Calculated properties

crystal	symmetry	functional	remark	structural energy difference relative to the R3m form [meV per atom]
silicon carbide (SiC)	P-6m2	LAK	doubtful: it includes the strain energy of another functional's geometry	1569